r2SCAN meta-GGA gives the Frank partial of vacancy type in BP (F-43m) (Burgers vector 1/3⟨111⟩, line along ⟨110⟩, fault plane (111), lowest core structure found, dipole array with cores 13 Å apart) (remark: not checked against measurements) a pre-logarithmic factor of the dislocation elastic energy of 0.687 eV/Å and a dislocation excess volume per unit length (average of B and P cores) of 3.1 Å³/Å.
r2SCAN meta-GGA gives the 1/6⟨2-203⟩ Frank–Shockley partial in InN (P6_3mc) (b = 1/6⟨2-203⟩, line direction ⟨11-20⟩, stacking fault on (0001), lowest-energy core structure found, dislocation dipole array with core separation 15 Å) (remark: not checked against measurements) a pre-logarithmic factor of the dislocation elastic energy of 0.524 eV/Å and a dislocation excess volume per unit length (average of In and N cores) of 0.6 Å³/Å.